Computed values

clean (110) surface of tungsten, one impact of a neutral 75 eV Ar atom, incident along the normal, on a line that passes 0.87 Å from W at the top and 0.84 Å from W 2.1 Å below the top, slab at 0 K, depths below the host's highest atom, negative above it
functional: r2SCAN molecular dynamics
remark: one trajectory, not a mean
depth z of the projectile 0.7 fs into the simulation: -4.17 angstrom
depth z of the projectile 4.1 fs into the simulation: -3.52 angstrom
depth z of the projectile 7.5 fs into the simulation: -2.87 angstrom
depth z of the projectile 10.9 fs into the simulation: -2.22 angstrom
depth z of the projectile 14.4 fs into the simulation: -1.57 angstrom
depth z of the projectile 18.4 fs into the simulation: -0.95 angstrom

OH-terminated α-Al2O3(0001) with 15.3 bridging OH per nm², one impact of a neutral 25 eV Ar atom, incident along the normal, aimed at a point 0.1 Å from the highest Al atom, on a line that passes 1.63 Å from H 0.8 Å above the top and 1.67 Å from H 0.8 Å above the top, slab at 0 K, depths below the host's highest atom, negative above it
functional: r2SCAN molecular dynamics
remark: one trajectory, not a mean
depth z of the projectile 67.5 fs into the simulation: -0.80 angstrom
depth z of the projectile 88.5 fs into the simulation: -1.41 angstrom
depth z of the projectile 103.5 fs into the simulation: -2.06 angstrom
depth z of the projectile 117 fs into the simulation: -2.73 angstrom
depth z of the projectile 129 fs into the simulation: -3.33 angstrom
depth z of the projectile 141 fs into the simulation: -3.93 angstrom

amorphous SiO2 with 1.4 free OH per nm², one impact of a neutral 25 eV Cl atom, incident along the normal, on a line that passes 0.34 Å from O 0.6 Å below the top and 1.46 Å from Si 1.2 Å below the top, slab at 0 K, depths below the host's highest atom, negative above it
functional: r2SCAN molecular dynamics
remark: the slab is thin for this impact; one trajectory, not a mean; a learned potential made the glass
depth z of the projectile 0.8 fs into the simulation: -2.66 angstrom
depth z of the projectile 6.2 fs into the simulation: -2.03 angstrom
depth z of the projectile 11.5 fs into the simulation: -1.40 angstrom
depth z of the projectile 17.2 fs into the simulation: -0.78 angstrom
depth z of the projectile 22 fs into the simulation: -0.34 angstrom
depth z of the projectile 25 fs into the simulation: -0.14 angstrom

hydroxylated monoclinic HfO2(-111), with 2.3 terminal OH and 2.3 bridging OH per nm², after adding 3.1 HF per nm², one impact of a neutral 25 eV Ar atom, incident along the normal, on a line that passes 0.31 Å from Hf 2.1 Å below the top and 1.68 Å from O 1.6 Å below the top, slab at 0 K, depths below the host's highest atom, negative above it
functional: r2SCAN molecular dynamics
remark: one trajectory, not a mean
depth z of the projectile 39.6 fs into the simulation: 0.22 angstrom
depth z of the projectile 48.6 fs into the simulation: -0.41 angstrom
depth z of the projectile 57.6 fs into the simulation: -1.05 angstrom
depth z of the projectile 66.6 fs into the simulation: -1.70 angstrom
depth z of the projectile 75.6 fs into the simulation: -2.35 angstrom
depth z of the projectile 84.6 fs into the simulation: -3.01 angstrom

initially bare Si(100), with buckled dimers (p(2×2)), after adding 13.5 Cl per nm², one impact of a neutral 25 eV Ar atom, incident along the normal, on a line that passes 1.76 Å from Cl 2.7 Å below the top and 1.50 Å from Si 7.7 Å below the top, slab at 0 K, depths below the host's highest atom, negative above it
functional: r2SCAN molecular dynamics
remark: one trajectory, not a mean
depth z of the projectile 38.3 fs into the simulation: 1.14 angstrom
depth z of the projectile 44.9 fs into the simulation: 1.78 angstrom
depth z of the projectile 108.5 fs into the simulation: 6.61 angstrom
depth z of the projectile 257.7 fs into the simulation: 4.06 angstrom
depth z of the projectile 452.7 fs into the simulation: 0.68 angstrom
depth z of the projectile 725.7 fs into the simulation: -2.70 angstrom

β-Si3N4(0001), bare and reconstructed, one impact of a neutral 35 eV Ar atom, incident along the normal, aimed at a point 0.1 Å from the middle of the widest gap between the top atoms, on a line that passes 0.24 Å from N 1.7 Å below the top and 1.54 Å from Si 1.9 Å below the top, slab at 0 K, depths below the host's highest atom, negative above it
functional: r2SCAN molecular dynamics
remark: one trajectory, not a mean
depth z of the projectile 1 fs into the simulation: -1.67 angstrom
depth z of the projectile 6 fs into the simulation: -1.02 angstrom
depth z of the projectile 11.1 fs into the simulation: -0.37 angstrom
depth z of the projectile 16.6 fs into the simulation: 0.27 angstrom
depth z of the projectile 17.9 fs into the simulation: 0.39 angstrom
depth z of the projectile 25.7 fs into the simulation: 0.93 angstrom

GaN(0001) with three Cl for every four top Ga atoms, one impact of a neutral 25 eV Kr atom, incident along the normal, on a line that passes 1.42 Å from Cl 1.8 Å above the top and 0.16 Å from Ga 0.1 Å below the top, slab at 0 K, depths below the host's highest atom, negative above it
functional: r2SCAN molecular dynamics
remark: one trajectory, not a mean
depth z of the projectile 1.3 fs into the simulation: -5.35 angstrom
depth z of the projectile 9.8 fs into the simulation: -4.71 angstrom
depth z of the projectile 18.4 fs into the simulation: -4.06 angstrom
depth z of the projectile 27.1 fs into the simulation: -3.43 angstrom
depth z of the projectile 38.2 fs into the simulation: -2.72 angstrom
depth z of the projectile 51.4 fs into the simulation: -2.03 angstrom

clean TiN(100), one impact of a neutral 50 eV Ar atom, incident along the normal, aimed at a point 0.1 Å from the highest Ti atom, on a line that passes 0.10 Å from Ti 0.2 Å below the top and 0.10 Å from N 2.2 Å below the top, slab at 0 K, depths below the host's highest atom, negative above it
functional: r2SCAN molecular dynamics
remark: one trajectory, not a mean
depth z of the projectile 30.2 fs into the simulation: -0.99 angstrom
depth z of the projectile 46.9 fs into the simulation: -1.61 angstrom
depth z of the projectile 61.9 fs into the simulation: -2.24 angstrom
depth z of the projectile 75.8 fs into the simulation: -2.84 angstrom
depth z of the projectile 90.8 fs into the simulation: -3.50 angstrom
depth z of the projectile 106.1 fs into the simulation: -4.16 angstrom